Task: estimate the dielectric-dependent PBE0 result for a-Ge2In2O7 on top of GaN (remark: a learned potential made the glass).
Answer: theoretical insulator band gap 3.965 eV

Task: estimate the dielectric-dependent PBE0 result for a-HfO2 on top of InAlAs2 (remark: a learned potential made the glass; this method failed its lab check).
Answer: theoretical insulator band gap 6.232 eV